First-principles data

| compound | symmetry | system | theory | remark | solution energy of In relative to bulk In and bulk V [eV] |
|---|---|---|---|---|---|
| trigonal divanadium nitride (V2N) | P-31m | In-on-vanadium substitution (In_V) | r2SCAN | not checked against measurements | 4.21 |